Calculated properties

At the r2SCAN level, an interstitial Mo atom in m-hafnium oxide (N↑ − N↓ equivalent to 2 μB at q = +2 and 1 μB at q = +1, higher-lying local minimum at q = +1) (remark: the host also self-traps holes; such barriers missed their lab check, and real ones can be far lower) shows a classical hole-capture energy barrier from the crossing of the configuration-coordinate curves, initial charge +1 of 1.09 eV and a Marcus barrier for valence-band hole capture by the +1 charge state of 1.10 eV.